r2SCAN+rVV10 gives amorphous As23Ag21Ge9Se47 (remark: a learned potential made the glass; its conductivities tend to be high) a k_min(300 K) in the Cahill-Pohl model of 0.36 W/(m·K), a Cahill-Pohl minimum thermal conductivity at high temperature of 0.36 W/(m·K), a longitudinal sound velocity vl of 2.76 km s⁻¹ and a shear wave velocity of 1.41 km s⁻¹.